Ti3 Zn1 Zr1 (space group No. 63) by r2SCAN => states at the Fermi level 0.87 per eV per atom
As5 Zr2 (space group No. 63) by r2SCAN+rVV10 => states at the Fermi level 0.36 per eV per atom
Y10RhCd3 (space group P63/mmc) by r2SCAN => states at the Fermi level 0.82 per eV per atom
Am2 Cu1 Fr1 S4 (space group No. 63) by r2SCAN+rVV10 => states at the Fermi level 0.63 per eV per atom
In1 Mg1 Zn4 (space group No. 216) by r2SCAN => states at the Fermi level 0.37 per eV per atom
ordered Hf0.5Ti0.5Fe (space group No. 225) by r2SCAN => states at the Fermi level 0.16 per eV per atom
In3 Ni1 Pt2 Y3 (space group No. 189) by r2SCAN => states at the Fermi level 0.80 per eV per atom
Ir2 Mo1 Ni1 (space group No. 139) by r2SCAN => states at the Fermi level 0.88 per eV per atom
Nb1 Rh1 Ta1 Ti1 (space group No. 99) by r2SCAN => states at the Fermi level 0.60 per eV per atom
Ba1 Mg3 Sn3 (space group No. 11) by r2SCAN => states at the Fermi level 0.19 per eV per atom
Ho1 In1 Mg1 (space group No. 189) by r2SCAN => states at the Fermi level 0.13 per eV per atom
Gd1 Ir2 Si2 (space group No. 129) by r2SCAN => states at the Fermi level 0.41 per eV per atom
Ni1 Pt2 Rh1 (space group No. 139) by r2SCAN => states at the Fermi level 1.14 per eV per atom
P2 Rh3 Y1 (space group No. 12) by r2SCAN => states at the Fermi level 0.28 per eV per atom
Ca2 Ge6 Sr1 (space group No. 191) by r2SCAN => states at the Fermi level 0.41 per eV per atom
V5GeB2 (space group I4/mcm) by r2SCAN => states at the Fermi level 0.44 per eV per atom